Compound & System & Theory & Remark & Result \\
\hline
hydroxylated α-Al2O3(0001), with 15.3 bridging OH per nm², then modified (OH replaced by Cl: 15.3 per nm²) & recoil ejection of Al2Cl5 from the surface, kick along the outward normal to the group Al2Cl5 as a whole, which has 2 Al-Cl bonds to the surface and whose Al lies 1.71 Å below the highest atom, 1.37 nm² cell at 0 K, one trajectory after a recoil of 3.395 eV, the departing fragment being the kicked atoms with any ligands that hung on them, less any that have broken away & r2SCAN molecular dynamics & - & force pulling the departing fragment back at t = 764.02 fs -0.16 eV/Å \\
MoS2 monolayer with 5.7 added O atoms/nm² & recoil ejection of SO2 from the surface, single trajectory, 3.316 eV kick to the whole SO2 group along the outward normal (2 S-O and 1 S-Mo surface bonds, S 1.18 Å below the topmost atom), 1.40 nm² cell at 0 K, fragment taken as the kicked atoms with the ligands they carried, less any lost on the way & r2SCAN molecular dynamics & may be off, as the trajectory didn't conserve energy well & force pulling the departing fragment back at t = 18.86 fs 4.78 eV/Å; force pulling the departing fragment back at t = 51.03 fs -0.14 eV/Å; force pulling the departing fragment back at t = 102.03 fs -0.67 eV/Å; force pulling the departing fragment back at t = 153.03 fs 1.95 eV/Å \\
Si0.5Ge0.5(100) terminated with OH on the Si and H on the Ge of every mixed Si–Ge dimer, in an alternating arrangement along the row & recoil ejection of GeH from the surface, outward normal recoil of the entire GeH group, E = 8.597 eV (3 Ge-Si bonds to the substrate, Ge depth 2.14 Å from the topmost atom), 1.22 nm² lateral cell, 0 K, 1 trajectory, ejected fragment = kicked atoms + ligands carried along − any that split off & r2SCAN molecular dynamics & - & force pulling the departing fragment back at t = 149.59 fs 1.97 eV/Å; force pulling the departing fragment back at t = 193.55 fs -1.42 eV/Å \\
m-HfO2(-111) bearing 2.3 nm⁻² terminal and 2.3 nm⁻² bridging OH, then dosed with 0.8 nm⁻² HCl & recoil ejection of HfCl from the surface, outward normal recoil of the entire HfCl group, E = 14.87 eV (6 Hf-O bonds to the substrate, Hf depth 2.41 Å from the topmost atom), 1.31 nm² lateral cell, 0 K, 1 trajectory, ejected fragment = kicked atoms + ligands carried along − any that split off & r2SCAN molecular dynamics & may be off, as the trajectory didn't conserve energy well & force pulling the departing fragment back at t = 176.8 fs 0.72 eV/Å; force pulling the departing fragment back at t = 229.3 fs -0.03 eV/Å; force pulling the departing fragment back at t = 289.3 fs 0.68 eV/Å; force pulling the departing fragment back at t = 361.3 fs 0.65 eV/Å \\
β-Si3N4(0001) functionalized with 6.0 Cl/nm² and 6.0 NH/nm² & recoil ejection of SiCl from the surface, outward normal recoil of the entire SiCl group, E = 33.22 eV (3 Si-N bonds to the substrate, Si depth 1.80 Å from the topmost atom), 1.50 nm² lateral cell, 0 K, 1 trajectory, ejected fragment = kicked atoms + ligands carried along − any that split off & r2SCAN molecular dynamics & - & force pulling the departing fragment back at t = 43.42 fs 3.12 eV/Å; force pulling the departing fragment back at t = 50.99 fs 2.68 eV/Å; force pulling the departing fragment back at t = 58.83 fs 1.61 eV/Å; force pulling the departing fragment back at t = 101.38 fs 0.50 eV/Å; force pulling the departing fragment back at t = 119.38 fs 0.20 eV/Å \\
reconstructed amorphous InGaZnO4 with OH, plus 3.4 HF per nm² & recoil ejection of ZnF from the surface, outward-normal kick to the whole ZnF group incl. shared ligands, 3 Zn-O and 1 F-Zn bonds to the surface, Zn 1.29 Å below the highest atom, 1.16 nm² cell, 0 K, one trajectory, 8.927 eV recoil, departing fragment = kicked atoms plus ligands that stayed on them, minus any that broke away & r2SCAN molecular dynamics & may be off, as the trajectory didn't conserve energy well; a learned potential made the glass & force pulling the departing fragment back at t = 119.8 fs -2.06 eV/Å; force pulling the departing fragment back at t = 154.3 fs 2.40 eV/Å; force pulling the departing fragment back at t = 203.78 fs 2.57 eV/Å \\
clean Mo(110) + 21.5 H/nm² & recoil ejection of MoH from the surface, MoH incl. shared ligands, outward surface-normal recoil of 10.29 eV (one trajectory), 10 Mo-Mo, 3 Mo-H, 1 H-Mo surface bonds, Mo 1.17 Å below the top atom, 0.84 nm² cell, 0 K, fragment: kicked atoms plus attached ligands, detached ones removed & r2SCAN molecular dynamics & - & force pulling the departing fragment back at t = 111.9 fs 2.31 eV/Å; force pulling the departing fragment back at t = 145.61 fs 0.03 eV/Å; force pulling the departing fragment back at t = 187.99 fs 0.50 eV/Å \\
reconstructed amorphous SiO2 with OH, plus 0.7 HF per nm² & recoil ejection of Si(OH)2 from the surface, outward normal recoil of the entire Si(OH)2 group, E = 16.64 eV (2 Si-O bonds to the substrate, Si depth 2.52 Å from the topmost atom), 1.45 nm² lateral cell, 0 K, 1 trajectory, ejected fragment = kicked atoms + ligands carried along − any that split off & r2SCAN molecular dynamics & a learned potential made the glass & force pulling the departing fragment back at t = 82.78 fs 0.06 eV/Å; force pulling the departing fragment back at t = 103.35 fs 2.19 eV/Å; force pulling the departing fragment back at t = 130.93 fs -0.40 eV/Å; force pulling the departing fragment back at t = 162.43 fs -1.22 eV/Å \\